Simulation summary

Calculations on C16H12N2O5 (P-1) with r2SCAN+rVV10 yield a number of electrons in occupied 2p states per C atom of 2.6, a band center ε_2p − E_VBM of occupied C states of -5.29 eV, a number of electrons in occupied 1s states per H atom of 0.6, a band center ε_1s − E_VBM of occupied H states of -6.25 eV, a number of electrons in occupied 2p states per O atom of 4.5 and a band center ε_2p − E_VBM of occupied O states of -4.18 eV.
Calculations on Ti2RhIr (Fm-3m) with DFT-r2SCAN yield a total magnetic moment per atom of 0.00 μB/atom.